| Formula | Space group | System | Theory | Result |
|---|---|---|---|---|
| orthorhombic BaNi₂AsP | Cmmm, No. 65 | 1:1 superlattice | WC | mean density of states in a window of roughly ±0.4 eV centred on E_F 0.693 states/eV per atom |
| WS₂ | - | two-dimensional (2D) nanosheet | DFT (LDA) | CBM depth below vacuum 3.93 eV |
| orthorhombic FeCoPt₃PdNi₂ | Pmm2, No. 25 | 1:1 superlattice | DFT (PBE) | mean density of states in a window of roughly ±0.4 eV centred on E_F 1.156 states/eV per atom; spin polarization near E_F -52.44 %; highest spin moment of any atom 3.095 μB |
| tetragonal Ag₂YInTe₄ | I4̄, No. 82 | 1:1 superlattice | PET-OMat-S (machine-learned potential) | ΔH_f -0.52 eV atom⁻¹ |
| Hf2ZrSnH8 | R-3m | 2 + 2 superlattice | DFT (r2SCAN) | mean density of states in a window of roughly ±0.4 eV centred on E_F 0.271 states/eV per atom |
| tetragonal SrCaFe₂O₄ | P4/mmm, No. 123 | 2:2 superlattice | DFT (r2SCAN) | computed E_g 0.00 eV |
| trigonal In₃GaTeSeS₂ | P3m1, No. 156 | 1:1 superlattice | PBE+D3(BJ) | electron effective mass 0.11 m_0 |
| trigonal TaNbCN | P3m1, No. 156 | 2:2 superlattice | SevenNet-0 (machine-learned potential) | shear modulus (VRH average) 82.38 GPa; Young's modulus (Voigt–Reuss–Hill average) 224.6 GPa; highest Γ-point phonon frequency of the simulation cell 640.7 cm⁻¹ |
| orthorhombic TiVO₄ | Cmmm, No. 65 | 1:1 superlattice | DFT (LDA) | magnetic moment 0.17 μB/atom |
| tetragonal Ag₂CuAl | P4/mmm, No. 123 | - | EAM (force field) | shear modulus (VRH average) 40.54 GPa; Young's modulus (Voigt–Reuss–Hill average) 109.6 GPa; C11 155.3 GPa; C12 105.7 GPa; C13 106.5 GPa; C33 156.6 GPa |
| PbSe | - | sheet, two layers, parallel, Pb over a hollow | rev-vdW-DF2 | interlayer binding energy of the bilayer 0.304 J/m2 |
| CoPtNi | P3m1 | - | DFT (LDA) | mean density of states in a window of roughly ±0.4 eV centred on E_F 1.259 states/eV per atom; spin polarization near E_F -58.66 %; highest spin moment of any atom 1.758 μB |